Calculated properties

Calculations on rhombohedral YBe₃As₃ (space group R3̄, #148) with DFT-r2SCAN yield a splitting of the top two valence bands of 0.00 eV.
With r2SCAN+rVV10, we obtain for monoclinic (NH₄)₂C₄O₄ (space group C2/m, #12) a splitting of the top two valence bands of 0.49 eV.
With DFT-r2SCAN, we obtain for HfZrSi2O8 (space group I-4m2) a splitting of the top two valence bands of 0.17 eV.
Calculations on rhombohedral CrTi₃(PO₄)₆ (space group R3, #146) with DFT-r2SCAN yield a splitting of the top two valence bands of 0.00 eV.